Calculated properties

| Formula | Space group | Functional | Density [g/cm³] | Mean distance to the nearest neighbour [Å] | Lattice constant a [Å] | Lattice constant b [Å] | Lattice constant c [Å] | Β of the conventional cell [°] |
|---|---|---|---|---|---|---|---|---|
| Hg₂Zn₂SSe₃ | Pm, #6 | r2SCAN | 6.601 | 2.456 | 6.833 | 4.125 | 7.147 | 90.04 |